DFT results

According to HSE12, V8MoW3Ni4 (I4/mmm) (remark: doubtful: the cell and its end members may not have kept one structure) has an energy of mixing from V2MoNi and V2WNi in the P4/mmm structure of 2.643 meV/atom.
At the DFT-r2SCAN level, V8Mo3WNi4 (I4/mmm) (remark: doubtful: the cell and its end members may not have kept one structure) shows an energy of mixing from V2MoNi and V2WNi in the P4/mmm structure of 0.095 meV/atom.